crystal  space group  system  method  result
MnFeAl2  Pmmm  (010) surface, ending in MnFe over 2 Al  r2SCAN  work function 3.99 eV
CaGeF₆  R3̄, rhombohedral  (011̄2) face, top layer F, then 2 F  r2SCAN  outer atoms move out from slab middle (F) -0.02 Å
Zr₂V₃Ru  P6₃/mmc, hexagonal  Ru/V site exchange, charge: 0  r2SCAN  energy to exchange two nearby atoms 0.39 eV
ErMoO4Cl  C2/m  interstitial H, in the growth that favours it most  r²SCAN with HSE06 band edges  formation energy with Fermi level in mid gap 0.77 eV